SCAN+rVV10 predicts that HS2Ta [R3m, No. 160] has a ΔHf of -1.0 eV per atom.
PBEsol predicts that C2Hf3Sn2Zr [P3m1, No. 156] has a ρ(300 K) of 17 μΩ·cm.